Simulation summary

## Ni$_9$Ti$_2$Sb [#123]
r2SCAN meta-GGA results
unscreened free-carrier plasma energy ħω_p: 2.01 eV
minimum unscreened plasma energy over polarizations: 1.45 eV
ħω of the lowest plasmon: 15.19 eV
−ε′/ε″ (633 nm): 0.06
solar-weighted absorptance of an optically thick sample: 37 %
daylight transmittance of a 10 nm film: 13 %

## UBaI$_6$ [#9]
r2SCAN+rVV10 shifted to the HSE06 gap results
refractive index at 589 nm at 38° to the c axis: 2.06
index of refraction at 589 nm along a principal axis tilted 26° from a: 2.07
refractive index at 589 nm for light polarized along b: 2.09

## CuBa$_2$O$_2$F$_2$ [#139]
r2SCAN meta-GGA results
net spin moment: 0.00 μ_B/atom

## MAX-phase Hf$_2$GeC
r2SCAN meta-GGA results
unscreened free-carrier plasma energy ħω_p: 5.06 eV
minimum unscreened plasma energy over polarizations: 4.39 eV
ħω of the lowest plasmon: 20.04 eV
solar-weighted absorptance of an optically thick sample: 45 %
daylight transmittance of a 10 nm film: 23 %
width of the photon-energy range with hyperbolic dispersion: 0.00 eV